substitutional Zr on the Ta site in amorphous TaN (arithmetic mean over sites) was studied in RPBE on r2SCAN geometries (remark: not checked against measurements; a learned potential made the glass; sites were chosen for an easy hop of the host's atom), where its binding energy to a neighboring Ta vacancy (positive = attractive) equals 0.13 eV and its Q − Q_self for the vacancy hop, with Ta as the self-diffusing atom (barrier difference less binding) equals -0.50 eV.
Within RPBE on r2SCAN geometries, substitutional Y on the Ta site in amorphous Ru₅₀Ta₅₀ (arithmetic mean over sites) (remark: not checked against measurements; a learned potential made the glass; only 1 site gave a value; sites were chosen for an easy hop of the host's atom) is found to have a binding energy to a neighboring Ta vacancy (positive = attractive) of 0.43 eV and a vacancy-mediated migration barrier into an adjacent Ta vacancy of 0.44 eV.
Zr on Ta's site in amorphous Ru50Ta50 (mean over sites) was studied in RPBE on r2SCAN geometries (remark: not checked against measurements; a learned potential made the glass; only 2 sites gave a value; sites were chosen for an easy hop of the host's atom), where its binding energy to a neighboring Ta vacancy (positive = attractive) equals 0.24 eV and its vacancy-mediated migration barrier into an adjacent Ta vacancy equals 0.47 eV.
Within PBEsol on r2SCAN geometries, substitutional W on the Ta site in amorphous Ta₅₀C₂₅N₂₅ (arithmetic mean over sites) (remark: not checked against measurements; a learned potential made the glass; sites were chosen for an easy hop of the host's atom) is found to have a binding energy to a neighboring Ta vacancy (positive = attractive) of -0.12 eV, a vacancy-mediated migration barrier into an adjacent Ta vacancy of 1.56 eV and a Q − Q_self for the vacancy hop, with Ta as the self-diffusing atom (barrier difference less binding) of 0.35 eV.
Within RPBE on r2SCAN geometries, substitutional Pt on the Ta site in amorphous Ta₄N₅ (arithmetic mean over sites) (remark: not checked against measurements; a learned potential made the glass; some hops don't start from their lowest state; some hops differ from the host atom's; sites were chosen for an easy hop of the host's atom) is found to have a binding energy to a neighboring Ta vacancy (positive = attractive) of -0.29 eV.
Within DFT-r2SCAN, substitutional La on the Ta site in amorphous Ta₅₀Si₂₀N₃₀ (arithmetic mean over sites) (remark: not checked against measurements; a learned potential made the glass; only 2 sites gave a value; sites were chosen for an easy hop of the host's atom) is found to have a binding energy to a neighboring Ta vacancy (positive = attractive) of 1.41 eV.
Within RPBE on r2SCAN geometries, substitutional Cu on the Ta site in amorphous Ta₄₀W₃₅Si₂₅ (arithmetic mean over sites) (remark: not checked against measurements; a learned potential made the glass; only 1 site gave a value; sites were chosen for an easy hop of the host's atom) is found to have a binding energy to a neighboring Ta vacancy (positive = attractive) of 0.04 eV, a vacancy-mediated migration barrier into an adjacent Ta vacancy of 0.38 eV and a Q − Q_self for the vacancy hop, with Ta as the self-diffusing atom (barrier difference less binding) of -0.08 eV.
Within RPBE on r2SCAN geometries, Ru on Ta's site in amorphous Ta4N (mean over sites) (remark: not checked against measurements; a learned potential made the glass; some hops differ from the host atom's; sites were chosen for an easy hop of the host's atom) is found to have a binding energy to a neighboring Ta vacancy (positive = attractive) of -0.23 eV and a Q − Q_self for the vacancy hop, with Ta as the self-diffusing atom (barrier difference less binding) of 0.74 eV.
substitutional Cu on the Ta site in amorphous Cu₅₀Ta₅₀ (arithmetic mean over sites) was studied in DFT-r2SCAN (remark: not checked against measurements; a learned potential made the glass; only 2 sites gave a value; sites were chosen for an easy hop of the host's atom), where its binding energy to a neighboring Ta vacancy (positive = attractive) equals -0.25 eV and its vacancy-mediated migration barrier into an adjacent Ta vacancy equals 0.42 eV.
Al on Ta's site in amorphous Ta75Si25 (mean over sites) was studied in DFT-r2SCAN (remark: not checked against measurements; a learned potential made the glass; sites were chosen for an easy hop of the host's atom), where its binding energy to a neighboring Ta vacancy (positive = attractive) equals 0.06 eV, its vacancy-mediated migration barrier into an adjacent Ta vacancy equals 0.39 eV and its Q − Q_self for the vacancy hop, with Ta as the self-diffusing atom (barrier difference less binding) equals -0.17 eV.
Within DFT-r2SCAN, Ag on Ta's site in amorphous Ta4N (mean over sites) (remark: not checked against measurements; a learned potential made the glass; sites were chosen for an easy hop of the host's atom) is found to have a binding energy to a neighboring Ta vacancy (positive = attractive) of 0.17 eV.
substitutional La on the Ta site in amorphous Ta₂N (arithmetic mean over sites) was studied in RPBE on r2SCAN geometries (remark: not checked against measurements; a learned potential made the glass; only 1 site gave a value; sites were chosen for an easy hop of the host's atom), where its binding energy to a neighboring Ta vacancy (positive = attractive) equals 2.41 eV.
Within RPBE on r2SCAN geometries, substitutional Hf on the Ta site in amorphous Ru₅₀Ta₅₀ (arithmetic mean over sites) (remark: not checked against measurements; a learned potential made the glass; only 2 sites gave a value; sites were chosen for an easy hop of the host's atom) is found to have a binding energy to a neighboring Ta vacancy (positive = attractive) of 0.20 eV and a vacancy-mediated migration barrier into an adjacent Ta vacancy of 0.53 eV.
Within PBEsol on r2SCAN geometries, substitutional Si on the Ta site in amorphous TaN (arithmetic mean over sites) (remark: not checked against measurements; a learned potential made the glass; some hops don't start from their lowest state; sites were chosen for an easy hop of the host's atom) is found to have a binding energy to a neighboring Ta vacancy (positive = attractive) of 0.31 eV, a vacancy-mediated migration barrier into an adjacent Ta vacancy of 0.50 eV and a Q − Q_self for the vacancy hop, with Ta as the self-diffusing atom (barrier difference less binding) of -1.45 eV.
Mo on Ta's site in amorphous Ru37Ta37N26 (mean over sites) was studied in PBEsol on r2SCAN geometries (remark: not checked against measurements; a learned potential made the glass; some hops differ from the host atom's; only 2 sites gave a value; sites were chosen for an easy hop of the host's atom), where its binding energy to a neighboring Ta vacancy (positive = attractive) equals -0.18 eV and its Q − Q_self for the vacancy hop, with Ta as the self-diffusing atom (barrier difference less binding) equals 0.15 eV.
substitutional Si on the Ta site in amorphous Ta₅₀Si₂₀N₃₀ (arithmetic mean over sites) was studied in PBEsol on r2SCAN geometries (remark: not checked against measurements; a learned potential made the glass; some hops differ from the host atom's; only 2 sites gave a value; sites were chosen for an easy hop of the host's atom), where its binding energy to a neighboring Ta vacancy (positive = attractive) equals 0.17 eV.
Within RPBE on r2SCAN geometries, substitutional Si on the Ta site in amorphous Ta₅₀N₃₂O₁₈ (arithmetic mean over sites) (remark: not checked against measurements; a learned potential made the glass; some hops don't start from their lowest state; some hops differ from the host atom's; sites were chosen for an easy hop of the host's atom) is found to have a binding energy to a neighboring Ta vacancy (positive = attractive) of 0.53 eV and a Q − Q_self for the vacancy hop, with Ta as the self-diffusing atom (barrier difference less binding) of -0.71 eV.
Within RPBE on r2SCAN geometries, substitutional P on the Ta site in amorphous Ta₄N₅ (arithmetic mean over sites) (remark: not checked against measurements; a learned potential made the glass; some hops differ from the host atom's; only 2 sites gave a value; sites were chosen for an easy hop of the host's atom) is found to have a binding energy to a neighboring Ta vacancy (positive = attractive) of 0.52 eV and a Q − Q_self for the vacancy hop, with Ta as the self-diffusing atom (barrier difference less binding) of -0.54 eV.
Within PBEsol on r2SCAN geometries, B on Ta's site in amorphous Ta36Si14N50 (mean over sites) (remark: not checked against measurements; a learned potential made the glass; some hops differ from the host atom's; only 1 site gave a value; sites were chosen for an easy hop of the host's atom) is found to have a binding energy to a neighboring Ta vacancy (positive = attractive) of -0.02 eV and a Q − Q_self for the vacancy hop, with Ta as the self-diffusing atom (barrier difference less binding) of -0.29 eV.
Within RPBE on r2SCAN geometries, substitutional Rh on the Ta site in amorphous TaC (arithmetic mean over sites) (remark: not checked against measurements; a learned potential made the glass; some hops don't start from their lowest state; some hops differ from the host atom's; sites were chosen for an easy hop of the host's atom) is found to have a binding energy to a neighboring Ta vacancy (positive = attractive) of -0.25 eV and a Q − Q_self for the vacancy hop, with Ta as the self-diffusing atom (barrier difference less binding) of -0.50 eV.
substitutional Pd on the Ta site in amorphous Ta₂N (arithmetic mean over sites) was studied in RPBE on r2SCAN geometries (remark: not checked against measurements; a learned potential made the glass; some hops differ from the host atom's; only 1 site gave a value; sites were chosen for an easy hop of the host's atom), where its binding energy to a neighboring Ta vacancy (positive = attractive) equals 0.21 eV and its Q − Q_self for the vacancy hop, with Ta as the self-diffusing atom (barrier difference less binding) equals -0.63 eV.
substitutional Re on the Ta site in amorphous Ta₄N₅ (arithmetic mean over sites) was studied in PBEsol on r2SCAN geometries (remark: not checked against measurements; a learned potential made the glass; sites were chosen for an easy hop of the host's atom), where its binding energy to a neighboring Ta vacancy (positive = attractive) equals -0.27 eV, its vacancy-mediated migration barrier into an adjacent Ta vacancy equals 1.34 eV and its Q − Q_self for the vacancy hop, with Ta as the self-diffusing atom (barrier difference less binding) equals 0.35 eV.
substitutional In on the Ta site in amorphous Ta₅₀Si₂₀N₃₀ (arithmetic mean over sites) was studied in DFT-r2SCAN (remark: not checked against measurements; a learned potential made the glass; some hops differ from the host atom's; sites were chosen for an easy hop of the host's atom), where its binding energy to a neighboring Ta vacancy (positive = attractive) equals 0.69 eV.
substitutional W on the Ta site in amorphous Cu₅₀Ta₅₀ (arithmetic mean over sites) was studied in DFT-r2SCAN (remark: not checked against measurements; a learned potential made the glass; some hops don't start from their lowest state; only 2 sites gave a value; sites were chosen for an easy hop of the host's atom), where its binding energy to a neighboring Ta vacancy (positive = attractive) equals -0.38 eV and its vacancy-mediated migration barrier into an adjacent Ta vacancy equals 0.77 eV.
substitutional Sn on the Ta site in amorphous Ta₅₀N₃₂O₁₈ (arithmetic mean over sites) was studied in DFT-r2SCAN (remark: not checked against measurements; a learned potential made the glass; some hops differ from the host atom's; sites were chosen for an easy hop of the host's atom), where its binding energy to a neighboring Ta vacancy (positive = attractive) equals 0.50 eV.
substitutional Li on the Ta site in amorphous Ru₅₀Ta₅₀ (arithmetic mean over sites) was studied in RPBE on r2SCAN geometries (remark: not checked against measurements; a learned potential made the glass; only 2 sites gave a value; sites were chosen for an easy hop of the host's atom), where its binding energy to a neighboring Ta vacancy (positive = attractive) equals 0.01 eV and its vacancy-mediated migration barrier into an adjacent Ta vacancy equals 0.14 eV.
Within RPBE on r2SCAN geometries, substitutional Ag on the Ta site in amorphous Ta₅₀N₃₂O₁₈ (arithmetic mean over sites) (remark: not checked against measurements; a learned potential made the glass; some hops differ from the host atom's; sites were chosen for an easy hop of the host's atom) is found to have a binding energy to a neighboring Ta vacancy (positive = attractive) of 0.04 eV.
substitutional B on the Ta site in amorphous TaN (arithmetic mean over sites) was studied in RPBE on r2SCAN geometries (remark: not checked against measurements; a learned potential made the glass; some hops differ from the host atom's; some hops don't start from their lowest state; sites were chosen for an easy hop of the host's atom), where its binding energy to a neighboring Ta vacancy (positive = attractive) equals 0.67 eV and its Q − Q_self for the vacancy hop, with Ta as the self-diffusing atom (barrier difference less binding) equals -0.58 eV.
substitutional Ru on the Ta site in amorphous Ta₃₉Al₁₄N₄₇ (arithmetic mean over sites) was studied in RPBE on r2SCAN geometries (remark: not checked against measurements; a learned potential made the glass; some hops don't start from their lowest state; sites were chosen for an easy hop of the host's atom), where its binding energy to a neighboring Ta vacancy (positive = attractive) equals -0.41 eV, its vacancy-mediated migration barrier into an adjacent Ta vacancy equals 1.05 eV and its Q − Q_self for the vacancy hop, with Ta as the self-diffusing atom (barrier difference less binding) equals -0.08 eV.
Within DFT-r2SCAN, substitutional Ir on the Ta site in amorphous Ta₂N (arithmetic mean over sites) (remark: not checked against measurements; a learned potential made the glass; some hops don't start from their lowest state; some hops differ from the host atom's; only 2 sites gave a value; sites were chosen for an easy hop of the host's atom) is found to have a binding energy to a neighboring Ta vacancy (positive = attractive) of 0.45 eV.
Within PBEsol on r2SCAN geometries, substitutional W on the Ta site in amorphous Ir₄₅Ta₅₅ (arithmetic mean over sites) (remark: not checked against measurements; a learned potential made the glass; only 2 sites gave a value; sites were chosen for an easy hop of the host's atom) is found to have a binding energy to a neighboring Ta vacancy (positive = attractive) of -0.53 eV and a vacancy-mediated migration barrier into an adjacent Ta vacancy of 0.92 eV.
Within PBEsol on r2SCAN geometries, substitutional Re on the Ta site in amorphous Ta₃₆Si₁₄N₅₀ (arithmetic mean over sites) (remark: not checked against measurements; a learned potential made the glass; only 1 site gave a value; sites were chosen for an easy hop of the host's atom) is found to have a binding energy to a neighboring Ta vacancy (positive = attractive) of -1.02 eV.